DFT results

Ti<sub>3</sub>FeRh<sub>2</sub> [P4/mmm], on the lattice of Zr3FeRh2 by PBEsol+SOC → net spin moment 0.1 μB/atom
ordered Zn<sub>0.5</sub>Hg<sub>0.5</sub>SnAs<sub>2</sub> [I-4] by PBEsol → formation energy -0.1 eV per atom